DFT results

Compound & Symmetry & Theory & Remark & top zone-centre optical mode [cm^-1] \\
\hline
Hg$_3$Zn$_3$Se$_5$Te & P3m1, trigonal & GGA-PBEsol & without LO-TO splitting & 223 \\